Calculated properties

crystal & space group & system & method & net moment change per monovacancy (ΔM_vac) [μ_B] \\
\hline
ordered KTe₀.₅Se₁.₅ & P2₁/c, No. 14 & neutral selenium vacancy (VSe) & DFT (r2SCAN) & 0.00 \\
SnHfO₄ & Cmmm, No. 65 & neutral oxygen vacancy (VO) & hybrid DFT (HSE06) & 0.00 \\